Computed values

Formula, Space group, Case, Method, Remark, Result
dried a-SiO2 slab with a free OH coverage of 1.4 nm⁻² and strained Si exposed at the surface, -, "C atom (bonded to 3 H and O; one of 3 alike) of intact adsorbed Si(nPr)(OMe)3, coverage 0.69 per nm²", PBEsol ΔSCF on r2SCAN+rVV10 geometries, "its lab check passed, but had no case like this; one small patch, and a learned potential made the glass; the surface is metastable, as it has a lower form", "C 1s binding energy (referenced to the vacuum level of the adsorbate-free surface, calibrated to one measured line) 292.74 eV"
magnesium plumbide, No. 62, "r2SCAN structure, axes b < a < c", PBEsol, -, ballistic conductance per unit area across the (001) plane 0.274 ×10¹⁵ S/m²; ballistic conductance per unit area across the (100) plane 0.313 ×10¹⁵ S/m²; ballistic conductance per unit area across the (010) plane 0.341 ×10¹⁵ S/m²; ballistic conductance per unit area across the (110) plane 0.346 ×10¹⁵ S/m²; ballistic conductance per unit area across the (101) plane 0.304 ×10¹⁵ S/m²; ballistic conductance per unit area across the (011) plane 0.339 ×10¹⁵ S/m²
N(CH3)2 transfer from adsorbed Al(N(CH3)2)F to the Al/Ir-terminated IrAl(110) surface leaving adsorbed AlF, -, -, harmonic transition-state theory on optB88-vdW//rev-vdW-DF2, the same calculation in rev-vdW-DF2 missed its lab check on barriers, "log10 of the rate constant of the forward reaction in s⁻¹ at 200 °C 3.7; log10 of the rate constant of the forward reaction in s⁻¹ at 300 °C 5.2; log10 of the rate constant of the forward reaction in s⁻¹ at 400 °C 6.3; log10 kb (s⁻¹ per site, unit coverages) at 300 °C 10.2"
"aqueous conversion of [Ta(C3H2O4)(C3H3O4)(OH)2(H2O)] (octahedral, singlet, ligand bound by 3 carboxyl O, protonated at carboxyl O) to [Ta(C3H2O4)(C3H3O4)(OH)2] (octahedral, singlet, ligand bound by 4 carboxyl O, protonated at carboxyl O)", -, "balanced by liquid water; ligand, in any protonation state: malonate", ωB97M-V/SMD//B3LYP-D4 with 12 explicit outer waters and a learned potential's vibrations, not checked against measurements; unsure by about 10 kJ/mol, standard Gibbs free energy change at 25 °C 17.0 kJ mol⁻¹